amorphous In-Zn oxide (In:Zn = 1:5), Zn atom (neighbours O at 1.98, 1.98 and 2.05 Å; H at 1.74 Å; nearest metal Zn at 2.89 Å; 1.74 Å from the defect) at an O vacancy holding one H (charge -1; as H on metal; the missing O was bonded to 1 In and 3 Zn; nearest metals Zn at 1.9 Å, Zn at 2.0 Å, Zn at 2.1 Å, In at 2.6 Å and Zn at 3.1 Å) / r2SCAN ΔSCF (remark: not checked against measurements; a learned potential made the glass; metals trap two of the electrons, and in HSE06 such forms are almost never as stable as charge +1; without the cell's charged background, about 0.2 eV higher per unit of positive charge) / XPS chemical shift ΔEb of the Zn 2p level relative to its mean in the defect-free film 0.36 eV
amorphous In-Ga-Zn-O (In:Ga:Zn = 4:2:3), nearest metal to an H on metal at an O vacancy holding one H (charge -1; with two electrons trapped on metals) / HSE06 ΔSCF on r2SCAN geometries (remark: not checked against measurements; a learned potential made the glass; without the cell's charged background, about 0.2 eV higher per unit of positive charge; most sites may ionize in a larger cell; most sites are probably less stable than at charge +1) / ΔEB(Zn 2p) relative to the Zn average in the defect-free film (mean of 8 sites where the atom is Zn) -0.13 eV / Zn 2p CLS (min. of 8 Zn sites, site BE minus average Zn BE in the defect-free film) -0.39 eV / Zn 2p core-level binding energy shift relative to the Zn average in the defect-free film (maximum over 8 sites where the atom is Zn) 0.20 eV
InGaZnO₄ (amorphous, low density, 4.75 g/cm³), Zn atom (neighbours O at 1.86, 1.93 and 1.96 Å; nearest metal In at 2.98 Å; 3.28 Å from the defect) at interstitial H (charge +1; as a hydroxyl; nearest metals Ga at 2.4 Å, Zn at 2.6 Å, In at 2.7 Å, Ga at 3.2 Å and Zn at 3.3 Å) / LAK ΔSCF on r2SCAN geometries (remark: not checked against measurements; a learned potential made the glass; includes a lasting rearrangement of the glass; without the cell's charged background, about 0.2 eV higher per unit of positive charge) / XPS chemical shift ΔEb of the Zn 2p level relative to its mean in the defect-free film 0.56 eV
a-HfO₂ on a-In₃GaZn₂O₈, Zn atom (bonded to 5 O at 1.97 to 2.08 Å; bonded to the added O; 0.4 Å into the amorphous In3GaZn2O8 from the interface) at interstitial O (charge -2; 0.8 Å into the amorphous In3GaZn2O8 from the interface) in a stack / HSE06 ΔSCF (remark: atoms' shifts narrowly missed their lab check; one small model of the interface; includes a wider rearrangement of the stack) / Zn 2p CLS vs. the same atom with the defect absent -0.62 eV
amorphous In-Ga-Zn-O (In:Ga:Zn = 1:1:4), nearest metal to an H on metal at interstitial H (charge -1) / LAK ΔSCF on r2SCAN geometries (remark: not checked against measurements; a learned potential made the glass; without the cell's charged background, about 0.2 eV higher per unit of positive charge; some sites include a lasting rearrangement of the glass; most sites probably have a lower form) / ΔEB(Zn 2p) relative to the Zn average in the defect-free film (mean of 17 sites where the atom is Zn) 0.10 eV / Zn 2p CLS (min. of 17 Zn sites, site BE minus average Zn BE in the defect-free film) -0.25 eV / Zn 2p core-level binding energy shift relative to the Zn average in the defect-free film (maximum over 17 sites where the atom is Zn) 0.47 eV
amorphous indium zinc oxide with an atomic In:Zn ratio of 1:2, Zn atom (neighbours O at 1.94, 1.99, 2.01 and 2.41 Å; H at 1.63 Å; nearest metal In at 2.95 Å; 1.63 Å from the defect) at an O vacancy with one H 2.6 Å away (charge -1; as H on metal; the missing O was bonded to 2 In and 1 Zn; the metals nearest to the vacant site are Zn at 1.7 Å, In at 1.7 Å, In at 1.9 Å, In at 3.2 Å and Zn at 3.7 Å) / r2SCAN ΔSCF (remark: not checked against measurements; a learned potential made the glass; metals trap two of the electrons, and in HSE06 such forms are almost never as stable as charge +1; without the cell's charged background, about 0.2 eV higher per unit of positive charge) / XPS chemical shift ΔEb of the Zn 2p level relative to its mean in the defect-free film 0.01 eV
amorphous Ga-Zn oxide (Ga:Zn = 1:1), Zn atom (with a share of the trapped electrons; neighbours O at 1.94 and 1.99 Å; nearest metal Zn at 2.38 Å; 1.77 Å from the defect) at an O vacancy (charge 0; the missing O was bonded to 4 Zn; nearest metals Zn at 1.8 Å, Zn at 1.8 Å, Zn at 1.9 Å, Zn at 3.0 Å and Ga at 3.3 Å) / LAK ΔSCF on r2SCAN geometries (remark: not checked against measurements; a learned potential made the glass) / XPS chemical shift ΔEb of the Zn 2p level relative to its mean in the defect-free film 0.28 eV
amorphous In-Zn oxide (In:Zn = 1:1), Zn atom (with a share of the trapped electrons; neighbours O at 1.93, 2.03 and 2.15 Å; nearest metal In at 2.60 Å; 1.76 Å from the defect) at an O vacancy (charge 0; the missing O was bonded to 1 In and 2 Zn; nearest metals In at 1.2 Å, Zn at 1.8 Å, Zn at 1.8 Å, In at 3.4 Å and Zn at 3.5 Å) / r2SCAN ΔSCF (remark: not checked against measurements; a learned potential made the glass) / XPS chemical shift ΔEb of the Zn 2p level relative to its mean in the defect-free film 0.29 eV
amorphous In-Ga-Zn-O (In:Ga:Zn = 5:1:3), Zn atom (neighbours O at 1.94, 1.94 and 1.98 Å; H at 1.62 Å; nearest metal Zn at 2.85 Å; 1.62 Å from the defect) at an O vacancy holding one H (charge -1; as H on metal; the missing O was bonded to 2 In and 2 Zn; nearest metals In at 1.7 Å, In at 2.0 Å, Zn at 2.3 Å, Zn at 2.9 Å and Ga at 3.6 Å) / r2SCAN ΔSCF (remark: not checked against measurements; a learned potential made the glass; it may ionize in a larger cell; metals trap two of the electrons, and in HSE06 such forms are almost never as stable as charge +1; without the cell's charged background, about 0.2 eV higher per unit of positive charge) / XPS chemical shift ΔEb of the Zn 2p level relative to its mean in the defect-free film 0.15 eV
amorphous In-Ga-Zn-O (In:Ga:Zn = 1:1:2), Zn atom (neighbours O at 1.90, 2.01 and 2.07 Å; H at 1.68 Å; nearest metal Zn at 2.63 Å; 1.68 Å from the defect) at interstitial H (charge -1; as H on metal; nearest metals Zn at 1.7 Å, Zn at 1.8 Å, Zn at 2.8 Å, Zn at 3.0 Å and In at 3.0 Å) / LAK ΔSCF on r2SCAN geometries (remark: not checked against measurements; a learned potential made the glass; usually not the lowest form at this charge; without the cell's charged background, about 0.2 eV higher per unit of positive charge) / XPS chemical shift ΔEb of the Zn 2p level relative to its mean in the defect-free film -0.56 eV
amorphous gallium zinc oxide with an atomic Ga:Zn ratio of 1:2, metal atom (of those within 4 Å) whose 1s level changes most at interstitial H (charge +1) / HSE06 ΔSCF on r2SCAN geometries (remark: not checked against measurements; a learned potential made the glass; without the cell's charged background, about 0.2 eV higher per unit of positive charge; some sites include a lasting rearrangement of the glass) / ΔEB(Zn 2p) relative to the Zn average in the defect-free film (mean of 17 sites where the atom is Zn) 0.26 eV / Zn 2p CLS (min. of 17 Zn sites, site BE minus average Zn BE in the defect-free film) -0.41 eV / Zn 2p core-level binding energy shift relative to the Zn average in the defect-free film (maximum over 17 sites where the atom is Zn) 1.12 eV
amorphous indium zinc oxide with an atomic In:Zn ratio of 1:3, Zn atom (with a share of the trapped electrons; neighbours O at 1.98, 2.06 and 2.15 Å; nearest metal Zn at 2.44 Å; 1.75 Å from the defect) at an O vacancy with one H 3.7 Å away (charge -1; as H on metal; the missing O was bonded to 4 Zn; the metals nearest to the vacant site are Zn at 1.3 Å, Zn at 1.7 Å, Zn at 1.7 Å, Zn at 2.8 Å and In at 3.3 Å) / LAK ΔSCF on r2SCAN geometries (remark: not checked against measurements; a learned potential made the glass; it may ionize in a larger cell; metals trap two of the electrons, and in HSE06 such forms are almost never as stable as charge +1; includes a lasting rearrangement of the glass; without the cell's charged background, about 0.2 eV higher per unit of positive charge) / XPS chemical shift ΔEb of the Zn 2p level relative to its mean in the defect-free film -0.37 eV
amorphous gallium zinc oxide with an atomic Ga:Zn ratio of 2:1, Zn atom (neighbours O at 1.98, 2.00 and 2.01 Å; H at 1.63 Å; nearest metal Ga at 2.77 Å; 1.63 Å from the defect) at interstitial H (charge -1; as H on metal; nearest metals Zn at 1.6 Å, Ga at 1.8 Å, Ga at 2.9 Å, Zn at 3.1 Å and Zn at 3.2 Å) / LAK ΔSCF on r2SCAN geometries (remark: not checked against measurements; a learned potential made the glass; usually not the lowest form at this charge; without the cell's charged background, about 0.2 eV higher per unit of positive charge) / XPS chemical shift ΔEb of the Zn 2p level relative to its mean in the defect-free film -0.15 eV
a-Al₂O₃ on a-In₃GaZn₂O₈, Zn atom (bonded to 4 O at 1.88 to 2.02 Å; 1.5 Å from the defect's centre; 2.3 Å into the amorphous In3GaZn2O8 from the interface) at an In vacancy with added H (charge -2; 2.3 Å into the amorphous In3GaZn2O8 from the interface) in a stack / PBEsol ΔSCF on HSE06 geometries (remark: atoms' shifts narrowly missed their lab check; one small model of the interface; includes a wider rearrangement of the stack; atoms move off their sites) / EB − ⟨EB⟩ for Zn 2p (average taken inside the amorphous In₃GaZn₂O₈ without the defect) -0.42 eV / initial-state part of ΔEB(Zn 2p) w.r.t. the mean EB of interior sites in amorphous In₃GaZn₂O₈ with the defect absent -0.49 eV / ΔBE(Zn 2p), final-state component, w.r.t. avg. BE inside defect-free a-In₃GaZn₂O₈ 0.07 eV
amorphous In-Ga-Zn-O (In:Ga:Zn = 1:3:2), Zn atom (neighbours O at 1.93, 1.94 and 2.13 Å; H at 1.68 Å; nearest metal Ga at 2.98 Å; 1.68 Å from the defect) at an O vacancy holding one H (charge +1; as H on metal; the missing O was bonded to 2 In, 1 Ga and 1 Zn; nearest metals In at 2.0 Å, Zn at 2.1 Å, In at 2.4 Å, Ga at 3.0 Å and Ga at 3.3 Å) / HSE06 ΔSCF on r2SCAN geometries (remark: not checked against measurements; a learned potential made the glass; without the cell's charged background, about 0.2 eV higher per unit of positive charge) / XPS chemical shift ΔEb of the Zn 2p level relative to its mean in the defect-free film 0.35 eV
cuprite (Cu₂O), (Cl_O + Zn_Cu) complex, charge 0, atom: Zn with 1 O at 1.92 Å and 2 Cu at 2.36 to 2.37 Å, part of the defect / HSE06 ΔSCF on r2SCAN geometries (remark: such values missed their lab check, which had only other elements) / Zn 2p core-level binding energy shift relative to substitutional Zn on the Cu site in charge state +1 -1.49 eV
zinc-blende ZnSe, In_Zn, charge +1, atom: Zn with 4 Se at 2.44 to 2.49 Å, 4.1 Å from the defect / r2SCAN ΔSCF (remark: such values missed their lab check, which had only other elements) / Zn 2p core-electron binding energy shift (ΔCEBE) relative to the pristine lattice 0.37 eV / initial-state Zn 2p binding-energy shift with respect to the pristine crystal 0.39 eV / final-state relaxation contribution to the Zn 2p BE shift from the perfect-lattice value -0.02 eV
amorphous In-Ga-Zn-O (In:Ga:Zn = 1:3:6), Zn atom (with a share of the trapped electrons; neighbours O at 1.89, 2.04 and 2.14 Å; nearest metal Zn at 2.39 Å; 3.36 Å from the defect) at interstitial H (charge -1; as a hydroxyl; nearest metals Zn at 2.2 Å, Zn at 2.4 Å, Ga at 2.4 Å, Zn at 2.7 Å and Zn at 2.8 Å) / HSE06 ΔSCF on r2SCAN geometries (remark: not checked against measurements; a learned potential made the glass; metals trap two of the electrons, and in HSE06 such forms are almost never as stable as charge +1; includes a lasting rearrangement of the glass; without the cell's charged background, about 0.2 eV higher per unit of positive charge) / XPS chemical shift ΔEb of the Zn 2p level relative to its mean in the defect-free film -0.12 eV
amorphous indium zinc oxide with an atomic In:Zn ratio of 2:1, Zn atom (with a share of the trapped electrons; neighbours O at 1.95, 1.99 and 2.13 Å; nearest metal In at 2.60 Å; 3.48 Å from the defect) at interstitial H (charge -1; as a hydroxyl; nearest metals Zn at 2.4 Å, In at 2.8 Å, In at 2.9 Å, In at 3.0 Å and In at 3.1 Å) / r2SCAN ΔSCF (remark: not checked against measurements; a learned potential made the glass; metals trap two of the electrons, and in HSE06 such forms are almost never as stable as charge +1; without the cell's charged background, about 0.2 eV higher per unit of positive charge) / XPS chemical shift ΔEb of the Zn 2p level relative to its mean in the defect-free film 0.31 eV